Formula; Symmetry; Case; Method; Result
cobalt(III) fluoride (CoF3); C2/c; transition: Néel; r2SCAN fit to orders, mean field; mean-field Néel temperature T_N from energy mapping 616 K
HgLu2F6; Fm-3m; -; DFT-HSE06; calculated direct gap E_g^dir 5.03 eV
Cs5CuSe3; I4/mcm; -; DFT-PBE; cell volume per atom 45.7 A^3/atom
AlLi2NaF6; I41/acd; -; DFT-r2SCAN; total magnetic moment per atom 0.00 μB/atom